Simulation summary

Q: What does r²SCAN give for a W atom occupying an Al lattice site (W_Al) in sapphire (aluminum(III) oxide) (M_tot = 1 μ_B at q = +2, M_tot = 2 μ_B at q = +1) (remark: a lower state was found; such values missed their lab check)?
A: The Franck–Condon relaxation energy in charge state +2 after a vertical transition from charge state +1 is 1.13 eV, the HR factor, q = +2, starting at the q = +1 geometry is 14, the effective mode energy in charge state +2, one-dimensional +2/+1 configuration coordinate is 71 meV, the Franck–Condon relaxation energy in charge state +1 after a vertical transition from charge state +2 is 1.17 eV, the HR factor, q = +1, starting at the q = +2 geometry is 15 and the effective mode energy in charge state +1, one-dimensional +2/+1 configuration coordinate is 68 meV.

Q: What does DD-r2SCAN give for a Re atom occupying a Cd lattice site (Re_Cd) in cadmium(II) telluride (M_tot = 1 μ_B at q = +2, M_tot = 0 μ_B at q = +1) (remark: such values missed their lab check)?
A: The Franck–Condon relaxation energy in charge state +2 after a vertical transition from charge state +1 is 0.17 eV, the HR factor, q = +2, starting at the q = +1 geometry is 14, the effective mode energy in charge state +2, one-dimensional +2/+1 configuration coordinate is 11 meV, the Franck–Condon relaxation energy in charge state +1 after a vertical transition from charge state +2 is 0.19 eV, the HR factor, q = +1, starting at the q = +2 geometry is 14 and the effective mode energy in charge state +1, one-dimensional +2/+1 configuration coordinate is 12 meV.

Task: estimate the DD-r2SCAN result for a C atom occupying an O lattice site adjacent to a Li interstitial (C_O–Li_i) in alpha-quartz silicon(IV) oxide (M_tot = 0 μ_B at q = +3, M_tot = 1 μ_B at q = +2) (remark: the same atoms are lower as another defect; one charge is never the lowest (negative U); the pair isn't bound at some charges; an unsure charge correction; such values missed their lab check).
Answer: Franck–Condon relaxation energy in charge state +3 after a vertical transition from charge state +2 1.57 eV, HR factor, q = +3, starting at the q = +2 geometry 22, effective mode energy in charge state +3, one-dimensional +3/+2 configuration coordinate 63 meV, Franck–Condon relaxation energy in charge state +2 after a vertical transition from charge state +3 1.61 eV, HR factor, q = +2, starting at the q = +3 geometry 22 and effective mode energy in charge state +2, one-dimensional +3/+2 configuration coordinate 67 meV

Q: What does HISS give for Au on Si's site next to Ga on Si's site in diamond cubic Si [Fd-3m] (net spin 2 μB at charge 0 and 1 μB at charge -1) (remark: the spin is unsure; such values missed their lab check)?
A: The Franck–Condon relaxation energy in charge state 0 after a vertical transition from charge state -1 is 0.17 eV, the HR factor, q = 0, starting at the q = -1 geometry is 11, the effective mode energy in charge state 0, one-dimensional 0/-1 configuration coordinate is 16 meV, the Franck–Condon relaxation energy in charge state -1 after a vertical transition from charge state 0 is 0.16 eV, the HR factor, q = -1, starting at the q = 0 geometry is 11 and the effective mode energy in charge state -1, one-dimensional 0/-1 configuration coordinate is 16 meV.